DFT results

Within r²SCAN+rVV10, K3SeS2 (space group #189) is found to have a calculated band gap Eg of 1.24 eV.

Na4CaO3 (sodium calcium oxide) (space group #2) was studied in DFT-HSE06, where its calculated band gap Eg equals 3.61 eV.

Within HSE06 with spin-orbit coupling, HgAt (space group #139) is found to have a calculated band gap Eg of 1.01 eV.

BiMg2AlO6 (bismuth magnesium aluminum oxide) (space group #146) was studied in DFT-r2SCAN, where its calculated band gap Eg equals 2.31 eV.